First-principles data

magnesium titanium oxide (MgTi3O6) [R-3, no. 148]; DFT (PBEsol); volume per atom: 11 A^3/atom
indium telluride (In2Te) [P-3m1, no. 164]; r2SCAN meta-GGA; volume per atom: 31 A^3/atom
ordered SrMg0.5Zn0.5 [P4/mmm, no. 123]; PET-OMat-S (machine-learned potential); volume per atom: 33 A^3/atom
Ta2Se8ICl [P1, no. 1]; r2SCAN+D3(BJ); volume per atom: 26 A^3/atom